Bi₂ClF₅ (Immm)
functional: an optimally tuned hybrid (PBE-based)
tuned amount of Fock exchange in the short range: 38.6 %
spread of the Wannier function used for tuning: 1.36 Å²

YTlS₂ (R3̄m)
functional: an optimally tuned hybrid (PBE-based)
tuned amount of Fock exchange in the short range: 27.0 %
spread of the Wannier function used for tuning: 3.59 Å²